Relaxed structures from a DFT study of C on O's site next to Ti on Hf's site in HfO2 (Pca21); on the O site with 3 Hf at a mean 2.10 Å

They can include metastable forms, forms that only their symmetry keeps from distorting, and reference structures, such as a clean host or a free molecule. Many lattices were held, and may come from another functional. Learned potentials proposed many of the starting structures, and made any amorphous part.

A supercell with the defect (1 C, 47 Hf, 95 O and 1 Ti atoms, charge -1, net moment 1 μB), relaxed in HSE06:
144
Lattice="-5.2461 -10.0602 5.0588 -5.2461 5.0301 -10.1176 5.2461 -5.0301 -10.1176" pbc="T T T"
Hf -0.201 -1.179 -17.663
O -1.415 -4.814 -16.447
O -1.425 0.17 -16.416
C -3.271 -2.728 -15.818
O -0.676 -2.131 -15.831
Hf -2.458 -6.187 -15.183
Hf 0.165 -3.84 -15.17
Ti -2.419 -1.19 -15.124
O -3.849 -5.237 -13.909
O -1.223 -4.834 -13.921
O -3.805 -0.214 -13.939
O -1.171 0.245 -13.854
O -4.545 -7.894 -13.355
O -1.919 -7.2 -13.374
O 0.702 -2.863 -13.353
O -1.931 -2.121 -13.329
O -4.614 -2.925 -13.244
Hf -2.81 -3.827 -12.668
Hf -2.781 1.146 -12.662
Hf -2.805 -8.882 -12.641
Hf -5.426 -6.207 -12.63
Hf -0.185 -6.196 -12.647
Hf 2.444 -3.858 -12.643
Hf -0.181 -1.163 -12.643
O -4.028 -10.244 -11.383
O -1.407 -9.872 -11.386
O -4.028 -5.223 -11.38
O 1.212 -5.219 -11.391
O -1.413 -4.836 -11.394
O 3.84 -4.844 -11.383
O -4.029 -0.186 -11.39
O -1.41 0.191 -11.357
O -3.326 -7.889 -10.833
O -5.951 -7.203 -10.825
O -0.709 -7.2 -10.846
O -3.316 -2.864 -10.819
O 1.92 -2.865 -10.838
O -5.952 -2.16 -10.814
O -0.698 -2.168 -10.823
O -3.322 2.167 -10.826
Hf -2.45 -11.23 -10.113
Hf -5.086 -8.901 -10.104
Hf 0.171 -8.89 -10.125
Hf -2.449 -6.2 -10.117
Hf 2.807 -6.207 -10.12
Hf -5.064 -3.852 -10.122
Hf 0.177 -3.858 -10.113
Hf -2.441 -1.177 -10.107
Hf -5.065 1.179 -10.112
O -3.828 -10.247 -8.853
O -1.214 -9.87 -8.857
O -3.833 -5.212 -8.855
O 1.419 -5.228 -8.861
O -6.454 -4.835 -8.85
O -1.205 -4.845 -8.854
O -3.829 -0.184 -8.856
O -6.442 0.166 -8.869
O 4.033 -4.849 -8.842
O -1.208 0.184 -8.841
O 3.368 -7.229 -8.374
O -1.918 -12.234 -8.311
O -4.526 -7.874 -8.303
O 0.708 -7.882 -8.333
O -7.167 -7.189 -8.293
O -1.913 -7.199 -8.304
O -4.542 -2.854 -8.303
O 0.709 -2.859 -8.314
O -7.174 -2.165 -8.292
O -1.917 -2.171 -8.297
O -4.54 2.17 -8.289
Hf -0.178 -11.231 -7.581
Hf -2.797 -8.881 -7.583
Hf 2.438 -8.863 -7.61
Hf -5.422 -6.203 -7.581
Hf -0.158 -6.202 -7.573
Hf -8.046 -3.854 -7.577
Hf -2.798 -3.86 -7.582
Hf 2.449 -3.883 -7.557
Hf -5.42 -1.17 -7.585
Hf -0.169 -1.184 -7.576
Hf -2.799 1.173 -7.58
O 1.211 -10.265 -6.327
O -4.036 -10.242 -6.32
O -1.416 -9.886 -6.325
O -9.28 -5.22 -6.323
O -4.041 -5.211 -6.325
O 1.173 -5.164 -6.347
O -1.428 -4.852 -6.324
O -6.659 -4.839 -6.321
O -4.035 -0.182 -6.327
O -1.409 0.188 -6.319
O -0.709 -12.237 -5.77
O -3.325 -7.89 -5.772
O -5.947 -7.196 -5.768
O -0.697 -7.211 -5.773
O -8.575 -2.864 -5.767
O -3.335 -2.855 -5.776
O 1.918 -2.84 -5.773
O -5.957 -2.159 -5.777
O -0.708 -2.177 -5.774
O -3.322 2.17 -5.772
Hf -7.699 -6.207 -5.052
Hf -2.448 -6.204 -5.051
Hf 0.19 -3.87 -5.052
Hf -5.078 -3.848 -5.054
Hf -2.448 -1.172 -5.055
Hf 0.173 -13.923 -5.044
Hf -2.451 -11.244 -5.041
Hf -5.074 -8.89 -5.049
Hf 0.168 -8.901 -5.033
O -3.842 -10.249 -3.792
O -1.24 -9.893 -3.775
O -9.083 -5.22 -3.792
O -3.837 -5.213 -3.802
O -6.458 -4.843 -3.794
O -1.205 -4.85 -3.799
O -3.84 -0.187 -3.8
O -1.213 0.183 -3.794
O -1.915 -2.172 -3.253
O -1.919 -12.245 -3.237
O -4.54 -7.889 -3.241
O -7.162 -7.2 -3.244
O -1.929 -7.196 -3.243
O -4.541 -2.855 -3.25
O 0.718 -2.871 -3.243
Hf -2.798 -8.889 -2.521
Hf -5.421 -6.203 -2.528
Hf -0.164 -6.208 -2.522
Hf -2.794 -3.858 -2.53
Hf -0.167 -1.183 -2.53
O -4.034 -10.241 -1.263
O -1.408 -9.87 -1.255
O -4.03 -5.217 -1.277
O -1.407 -4.841 -1.273
O -3.327 -7.89 -0.707
O -5.948 -7.199 -0.718
O -3.328 -2.862 -0.731
O -0.698 -2.178 -0.744
Hf -2.444 -11.233 0.015
Hf -5.073 -8.883 0.009
Hf -2.444 -6.2 0.007
O -3.855 -5.227 1.249
O -3.837 -10.247 1.266
O -4.546 -7.894 1.82
